Crystal & Symmetry & Case & Functional & Remark & E_vac − E_CBM [eV] \\
\hline
AsCa₂H & P4/nmm, #129 & (100) surface plane, 8.7 Å thick film & r2SCAN+rVV10 & - & 1.46 \\
Te2As2Se & R-3m & sheet, 1 layer & PBEsol+D3(BJ) & - & 4.14 \\
Cl₆Cu₂Sn & - & nanosheet & DFT-LDA & - & 5.31 \\
ordered Mg₀.₄Cd₀.₆Te & Imm2, #44 & (100) surface plane, 6.9 Å thick film & TM & - & 3.43 \\
Bi₂MgTe₄ & - & nanosheet & HISS & - & 3.97 \\
BaBi₂O₆ & P-31m, #162 & (10-11) surface plane, 11.1 Å thick film & DFT-LDA & - & 6.05 \\
Li₂O₄W-IV & C2/c, #15 & (001) surface plane, 12.5 Å thick film & r2SCAN meta-GGA & - & 3.18 \\
MoReSe₆Ta & Cm, #8 & nanosheet, 3 ML & r2SCAN+rVV10 & doubtful & 4.32 \\
MgZnTe2 & Pna21 & (010) surface, 17.7 Å film & HISS & - & 2.97 \\
Tl2Se3 & C2/c & (010) surface, 9.4 Å film & DFT (PBEsol) & - & 4.06 \\
ClH₂Y & P6/mmm, #191 & (11-20) surface plane, 11.4 Å thick film & DFT-LDA & - & 3.92 \\
Al3As2Sb & Pmn21 & (100) surface, 12.4 Å film & r2SCAN+rVV10 & - & 4.23 \\